DFT results

Compound	Case	Functional	Remark	Result
non-crystalline Ga-Zn oxide of metal composition Ga:Zn = 1:5	interstitial H (charge 0; as H on metal; nearest metals Zn at 1.7 Å, Zn at 1.8 Å, Zn at 3.0 Å, Zn at 3.2 Å and Zn at 3.3 Å)	HSE06 on r2SCAN geometries	not checked against measurements; a learned potential made the glass; this form is never the stable one in HSE06	standard deviation of the complete electron paramagnetic resonance line shape from hyperfine coupling to indium, gallium and hydrogen nuclei 13.2 mT; overall ESR hyperfine broadening from In, Ga and H nuclei (standard deviation σ, single dominant nucleus excluded) 0.3 mT; fractional spin participation ratio in a supercell of approximately 150 atoms 0.044
non-crystalline In–Ga–Zn oxide with [In]:[Ga]:[Zn] = 3:1:1	O vacancy (charge +1; the missing O was bonded to 3 In and 1 Ga; nearest metals Ga at 1.7 Å, In at 2.2 Å, In at 2.5 Å, In at 2.9 Å and In at 3.4 Å)	r²SCAN	not checked against measurements; a learned potential made the glass; this form is never the stable one in HSE06	standard deviation of the complete electron paramagnetic resonance line shape from hyperfine coupling to indium, gallium and hydrogen nuclei 199.0 mT; overall ESR hyperfine broadening from In, Ga and H nuclei (standard deviation σ, single dominant nucleus excluded) 32.7 mT; fractional spin participation ratio in a supercell of approximately 170 atoms 0.058
low-density a-InGaZnO4 (ρ = 5.24 g/cm³)	O vacancy (charge +1; the missing O was bonded to 2 Ga and 1 Zn; nearest metals Ga at 1.8 Å, Zn at 2.1 Å, Ga at 2.7 Å, Zn at 3.1 Å and Zn at 3.6 Å)	HSE06 on r2SCAN geometries	not checked against measurements; a learned potential made the glass; this form is never the stable one in HSE06	standard deviation of the complete electron paramagnetic resonance line shape from hyperfine coupling to indium, gallium and hydrogen nuclei 111.7 mT; overall ESR hyperfine broadening from In, Ga and H nuclei (standard deviation σ, single dominant nucleus excluded) 7.9 mT; fractional spin participation ratio in a supercell of approximately 170 atoms 0.023
amorphous In-Ga-Zn oxide (In:Ga:Zn = 1:1:2)	O vacancy (charge +1; the missing O was bonded to 1 In, 1 Ga and 1 Zn; nearest metals Ga at 1.6 Å, In at 2.0 Å, Zn at 2.4 Å, Zn at 3.2 Å and Zn at 3.3 Å)	LAK on r2SCAN geometries	not checked against measurements; a learned potential made the glass; this form is never the stable one in HSE06	standard deviation of the complete electron paramagnetic resonance line shape from hyperfine coupling to indium, gallium and hydrogen nuclei 97.1 mT; overall ESR hyperfine broadening from In, Ga and H nuclei (standard deviation σ, single dominant nucleus excluded) 59.2 mT; fractional spin participation ratio in a supercell of approximately 160 atoms 0.043
amorphous In-Zn oxide (In:Zn = 1:1)	O vacancy (charge +1; the missing O was bonded to 1 In and 3 Zn; nearest metals In at 1.7 Å, Zn at 2.2 Å, Zn at 2.4 Å, Zn at 2.9 Å and Zn at 3.3 Å)	r²SCAN	not checked against measurements; a learned potential made the glass; it may ionize in a larger cell; this form is never the stable one in HSE06	standard deviation of the complete electron paramagnetic resonance line shape from hyperfine coupling to indium, gallium and hydrogen nuclei 363.1 mT; overall ESR hyperfine broadening from In, Ga and H nuclei (standard deviation σ, single dominant nucleus excluded) 10.6 mT; fractional spin participation ratio in a supercell of approximately 160 atoms 0.056
non-crystalline In-Zn oxide of metal composition In:Zn = 1:3	O vacancy (charge +1; the missing O was bonded to 1 In and 3 Zn; nearest metals Zn at 1.6 Å, In at 2.1 Å, Zn at 2.1 Å, Zn at 2.5 Å and Zn at 3.1 Å)	r²SCAN	not checked against measurements; a learned potential made the glass; it may ionize in a larger cell; this form is never the stable one in HSE06	standard deviation of the complete electron paramagnetic resonance line shape from hyperfine coupling to indium, gallium and hydrogen nuclei 34.6 mT; overall ESR hyperfine broadening from In, Ga and H nuclei (standard deviation σ, single dominant nucleus excluded) 20.7 mT; fractional spin participation ratio in a supercell of approximately 150 atoms 0.107
non-crystalline In–Ga–Zn oxide with [In]:[Ga]:[Zn] = 2:1:2	O vacancy (charge +1; the missing O was bonded to 2 Ga and 1 Zn; nearest metals Ga at 1.6 Å, Ga at 1.9 Å, Zn at 2.1 Å, Zn at 3.0 Å and In at 3.2 Å)	HSE06 on r2SCAN geometries	not checked against measurements; a learned potential made the glass; this form is never the stable one in HSE06	standard deviation of the complete electron paramagnetic resonance line shape from hyperfine coupling to indium, gallium and hydrogen nuclei 41.6 mT; overall ESR hyperfine broadening from In, Ga and H nuclei (standard deviation σ, single dominant nucleus excluded) 14.5 mT; fractional spin participation ratio in a supercell of approximately 160 atoms 0.060
non-crystalline In-Ga oxide of metal composition In:Ga = 1:5	O vacancy (charge +1; the missing O was bonded to 3 Ga; nearest metals Ga at 1.8 Å, Ga at 1.8 Å, Ga at 2.0 Å, Ga at 3.3 Å and Ga at 3.5 Å)	r²SCAN	not checked against measurements; a learned potential made the glass; this form is never the stable one in HSE06	standard deviation of the complete electron paramagnetic resonance line shape from hyperfine coupling to indium, gallium and hydrogen nuclei 88.4 mT; overall ESR hyperfine broadening from In, Ga and H nuclei (standard deviation σ, single dominant nucleus excluded) 12.0 mT; fractional spin participation ratio in a supercell of approximately 180 atoms 0.034